DFT results

## HfZrCu2Sn4 (P4mm)
r²SCAN results
density of states within about 0.4 eV of the Fermi energy: 0.396 states/eV per atom

## LiMoOsAl (F-43m)
revTPSS results
density of states within about 0.4 eV of the Fermi energy: 0.220 states/eV per atom

## Sc2Pt3CuSi4 (P-4m2), neutral platinum-on-scandium antisite, supercell of 40 atoms
GGA-PBEsol results
density of states within about 0.4 eV of the Fermi energy: 0.406 states/eV per atom

## W2MoCo3 (Pmm2), neutral Mo vacancy, 36-atom cell
GGA-PBEsol results
density of states within about 0.4 eV of the Fermi energy: 1.220 states/eV per atom
spin polarisation in the vicinity of the Fermi level: -3.36 %
total magnetization of the cell: 2.159 μ_B
highest spin magnetic moment among all atomic sites: 0.237 μ_B

## RhSn2 (I4/mcm), substitutional scandium impurity at the tin site, 1 in every 16 substituted
optPBE-vdW results
density of states within about 0.4 eV of the Fermi energy: 0.412 states/eV per atom

## LaScAl2 (P4/mmm), substitutional zinc impurity at the aluminum site, with 25% zinc
SCAN results
density of states within about 0.4 eV of the Fermi energy: 0.578 states/eV per atom

## Ni4Ag5 (I4/mmm)
r²SCAN results
density of states within about 0.4 eV of the Fermi energy: 0.660 states/eV per atom
spin polarisation in the vicinity of the Fermi level: -51.93 %
highest spin magnetic moment among all atomic sites: 0.646 μ_B

## FePt2 (I41/amd)
r²SCAN results
density of states within about 0.4 eV of the Fermi energy: 0.642 states/eV per atom
spin polarisation in the vicinity of the Fermi level: -37.47 %
highest spin magnetic moment among all atomic sites: 3.416 μ_B

## Pd5SnSi (P4/mmm), neutral Sn vacancy, 28-atom cell
optB88-vdW results
density of states within about 0.4 eV of the Fermi energy: 0.400 states/eV per atom

## La2NiO4 (Cmce), substitutional europium impurity at the lanthanum site, with 12.5% europium
HSE results
remark: doubtful: it relaxed to a cell whose proportions differ from the given one's by over 8%
density of states within about 0.4 eV of the Fermi energy: 0.050 states/eV per atom
spin polarisation in the vicinity of the Fermi level: 100 %
total magnetization of the cell: 14 μ_B
highest spin magnetic moment among all atomic sites: 5.954 μ_B

## Sc2Pd2Sn (P4/mbm)
r²SCAN results
density of states within about 0.4 eV of the Fermi energy: 0.486 states/eV per atom

## Si5C (P-3m1), substitutional germanium impurity at the carbon site, 1 in every 6 substituted
r²SCAN results
density of states within about 0.4 eV of the Fermi energy: 0.054 states/eV per atom